Simulation summary

Formula	Symmetry	Method	Compression modulus [GPa]
Au₂AgZn₄	R3̄m	GGA-PBEsol	112
Ca₄MoW₂SeO₁₆	P2	PET-OMat-S (machine-learned potential)	74
CsSrSb	P4/nmm	HSE06 hybrid DFT	16
Hf₂ZrTi₃Sn₃	Amm2	MACE-MPA-0 (machine-learned potential)	118
Mn5Co2	C2/c	GGA-PBEsol	311
SrInGaO₄	Imma	HSE06 hybrid DFT	140
Ti₂Mo₂Ru	I4/mmm	PET-MAD-S 1.6 (machine-learned potential)	164
NiCu₂Zn₃	P4/mmm	PET-OMat-S (machine-learned potential)	121